Simulation summary

Within DFT-PBE, defect chalcopyrite ZnAl2Se4 is found to have an energy of formation of -0.83 eV/atom.